Simulation summary

According to r²SCAN, Nb2Zn3Al3 (space group Pmmm) has a reflectivity at 450 nm of 46 %, a reflectivity at 550 nm of 47 %, a reflectivity at 633 nm of 46 % and a reflectivity at 650 nm of 45 %. According to r²SCAN, Sc2Cu3Ag (space group P4mm) has a reflectivity at 450 nm of 47 %, a reflectivity at 550 nm of 47 %, a reflectivity at 633 nm of 44 % and a reflectivity at 650 nm of 44 %. At the r²SCAN level, Rh9MoNb2 (space group P4/mmm) shows a reflectivity at 450 nm of 70 %, a reflectivity at 550 nm of 68 %, a reflectivity at 633 nm of 67 % and a reflectivity at 650 nm of 66 %. According to r²SCAN, In3Mg2Li (space group Cmmm) has a reflectivity at 450 nm of 75 %, a reflectivity at 550 nm of 70 %, a reflectivity at 633 nm of 66 % and a reflectivity at 650 nm of 66 %.